DFT results

r²SCAN+rVV10 run on KNaIr4Zn2Si4 in Pmma finished: bulk modulus B = 57 GPa
DFT (r2SCAN) run on K7Nb8O24 in Pm-3m finished: mean atomic volume = 13 Å^3/atom